At the r2SCAN with HSE06 band edges level, the $\mathrm{La_{Hg}}$ defect in ordered Hg$_{0.5}$Cd$_{0.5}$O [R-3m] (in equilibrium with the phases into which the crystal would decompose) (remark: further charges may be stable) shows an E$_f$(q = +1, E$_F$ = E$_{VBM}$) of 2.12 eV and an E$_f$(q = -1, E$_F$ = E$_{VBM}$) of 6.22 eV.
At the r²SCAN level, α-NaAlH$_4$ (112) (H termination above H) shows a surface energy σ of 0.24 J/m^2.
According to r2SCAN+rVV10 with HSE06 band edges, Te vacancy in BiSbTe3 [R3m] (site 3a at 0 0 0.82, in the growth that favours it most) (remark: further charges may be stable) has an E$_f$(q = +2, E$_F$ = E$_{VBM}$) of 0.57 eV and an E$_f$(q = 0, E$_F$ = E$_{VBM}$) of 1.41 eV.
At the r²SCAN level, the (0001) surface of ZrCu2P2 [P-3m1] (ending in Cu over P) shows an azimuthally averaged tensile surface stress of -1.4 N/m.